Computed values

When a (110)-oriented surface of Cs2AgGaF6 (space group Fm-3m) (6.4 Å thick layer) is calculated with PBE+D3 (remark: doubtful: it includes the strain energy of another functional's geometry), the surface energy is 0.4 J/m2.